Computed values

## (111)-oriented polar orthorhombic Hf<sub>0.5</sub>Zr<sub>0.5</sub>O<sub>2</sub> (space group Pca2_1) between short-circuited (0001)-oriented titanium electrodes, 6 cation layers, ordered alloy, hcp Ti strained to match the film, abrupt interfaces, single domain, polarization referenced to cubic fluorite
PBEsol on r2SCAN+rVV10 geometries results
remark: not checked against measurements; the electrode is strained by up to 7.9%; an electrode reconstructed
out-of-plane electric field in the film (negative if it opposes the polarization): 0.7 MV/cm